Simulation summary

CrSi2-type HfSn2 by r²SCAN → heat of formation -0.3 eV per atom